Calculated properties

We ran SCAN on Zr₂CSn MAX phase (space group P6₃/mmc, #194) (-1.5% biaxial strain in the (0001) plane) and found that its density of states within about 0.2 eV of the Fermi level is 0.390 states/eV per atom. We ran DFT-PBE on cubic AgAu₂Sn (space group F4̄3m, #216) and found that its density of states within about 0.2 eV of the Fermi level is 0.274 states/eV per atom and its mean Fermi velocity is 9.425 10⁵ m/s. We ran DFT-PBE on a 2D sheet of SnSSe (on the lattice of WSSe) and found that its density of states within about 0.2 eV of the Fermi level is 0.577 states/eV per atom. When tetragonal AgPb₃ (space group I4/mmm, #139) (+0.75% biaxial strain in the (100) plane) is calculated with DFT-PBE, the density of states within about 0.2 eV of the Fermi level is 0.430 states/eV per atom, the mean Fermi velocity is 9.612 10⁵ m/s, the energy relative to the unstrained cell is 0.333 meV/atom and the mean in-plane stress, positive in tension is 0.159 GPa. When rhombohedral Ni₃Fe (space group R3̄m, #166) (at 12 GPa) is calculated with WC, the density of states within about 0.2 eV of the Fermi level is 1.145 states/eV per atom, the mean Fermi velocity is 2.833 10⁵ m/s, the spin polarisation near the Fermi level is -61.30 % and the largest spin moment on one atom is 2.339 μB. Measurements on Ni3Fe (phase not stated) at ambient pressure find an ordered moment of 2.97 μB (for Fe, ordered alloy, order about 0.9 assumed, neutron diffraction). We ran PBE+D3 on a 2D sheet of In₂STe₂ and found that its density of states within about 0.2 eV of the Fermi level is 0.308 states/eV per atom. When cubic Ag₃Sn (space group Pm3̄m, #221) is calculated with WC, the density of states within about 0.2 eV of the Fermi level is 0.294 states/eV per atom, the mean Fermi velocity is 11.81 10⁵ m/s, the shear modulus (Hill average) is 26.85 GPa, the Young's modulus (Hill average) is 74.05 GPa, the elastic constant C11 is 124.3 GPa and the elastic constant C12 is 90.57 GPa. When Ag3Sn (Pmmn) is measured, the Young's modulus is 78.9 GPa (nanoindentation). When CrSe (space group F-43m) is calculated with DFT (r2SCAN), the density of states within about 0.2 eV of the Fermi level is 0.638 states/eV per atom, the mean Fermi velocity is 4.579 10⁵ m/s, the spin polarisation near the Fermi level is 100 % and the largest spin moment on one atom is 3.873 μB. Experimentally, CrSe (phase not stated) has an ordered moment of 2.9 μB (for Cr, in the basal plane, only the component perpendicular to c; non-collinear umbrella structure, total moment is larger, neutron diffraction).